Al2O3 with an amorphous structure, reaction Al-O + H2O → Al-OH + H-O of one molecule with one Al-O bond, at one 1.83 Å bond picked for a low transition state and for a low product, with the attacked Al bonded to 5 O, and the leaving O to 3 Al at angles of 118° and 148° to the bond, with the molecule beside it, before it reacts by r2SCAN+rVV10 (remark: a learned potential made the glass; other bonds change too) => Bader charge on the attacked Al atom 2.53 e, q_Bader(leaving O) -1.65 e, Bader charge q of the O from the incoming molecule -1.42 e, net atomic charge of the transferred H from Bader analysis 0.69 e
amorphous Al2SiO5, reaction Al-O + HF → Al-F + H-O of one molecule with one Al-O bond, at one 1.75 Å bond picked as typical, with the attacked Al bonded to 4 O, and the leaving O to 3 Al at angles of 93° and 146° to the bond, at the transition state by r2SCAN+rVV10 (remark: a learned potential made the glass; other bonds change too; a higher saddle may lie on the way) => Bader charge on the attacked Al atom 2.51 e, q_Bader(leaving O) -1.58 e, Bader charge q of the F from the incoming molecule -0.80 e, net atomic charge of the transferred H from Bader analysis 0.66 e
amorphous Al3O3N, reaction Al-N + H2O → Al-OH + H-N of one molecule with one Al-N bond, at one 1.82 Å bond picked as typical, with the attacked Al bonded to 2 O and 2 N, and the leaving N to 4 Al at angles of 106°, 115° and 127° to the bond, in the product by r2SCAN+rVV10 (remark: a learned potential made the glass; other bonds change too; the attacked bond doesn't fully break) => Bader charge on the attacked Al atom 2.46 e, q_Bader(leaving N) -2.04 e, Bader charge q of the O from the incoming molecule -1.52 e, net atomic charge of the transferred H from Bader analysis 0.42 e
AlN with an amorphous structure, reaction Al-N + H2 → Al-H + H-N of one molecule with one Al-N bond, at one 1.9 Å bond picked as typical, with the attacked Al bonded to 4 N, and the leaving N to 4 Al at angles of 112°, 116° and 121° to the bond, with the molecule beside it, before it reacts by r2SCAN+rVV10 (remark: a learned potential made the glass) => Bader charge on the attacked Al atom 2.42 e, q_Bader(leaving N) -2.38 e, atoms-in-molecules (AIM) net charge of the molecule's attacking hydrogen -0.07 e, net atomic charge of the transferred H from Bader analysis -0.06 e
Zr2Al2O7 with an amorphous structure, reaction Al-O + H2O → Al-OH + H-O of one molecule with one Al-O bond, at one 1.79 Å bond picked for a low product, with the attacked Al bonded to 4 O, and the leaving O to 2 Al and 1 Zr at angles of 112° and 135° to the bond, before the molecule comes by r2SCAN+rVV10 (remark: a learned potential made the glass) => Bader charge on the attacked Al atom 2.48 e, q_Bader(leaving O) -1.62 e
amorphous HfAl2O5, reaction Al-O + NH3 → Al-NH2 + H-O of one molecule with one Al-O bond, at one 1.85 Å bond picked as typical, with the attacked Al bonded to 5 O, and the leaving O to 3 Al at angles of 100° and 131° to the bond, before the molecule comes by r2SCAN+rVV10 (remark: a learned potential made the glass) => Bader charge on the attacked Al atom 2.50 e, q_Bader(leaving O) -1.66 e
MgAl2O4 with an amorphous structure, reaction Al-O + H2O → Al-OH + H-O of one molecule with one Al-O bond, at one 1.91 Å bond picked as typical, with the attacked Al bonded to 6 O, and the leaving O to 3 Al and 1 Mg at angles of 91°, 95° and 166° to the bond, with the molecule beside it, before it reacts by r2SCAN+rVV10 (remark: a learned potential made the glass; other bonds change too) => Bader charge on the attacked Al atom 2.51 e, q_Bader(leaving O) -1.68 e, Bader charge q of the O from the incoming molecule -1.43 e, net atomic charge of the transferred H from Bader analysis 0.65 e